DFT results

[r²SCAN+rVV10] CsI4Y [C2/c], (010) facet: surface energy = 0.12 J/m2
[r²SCAN+rVV10] FeSSb [P21/c], (001) facet, without spin polarization: surface energy = 1.37 J/m2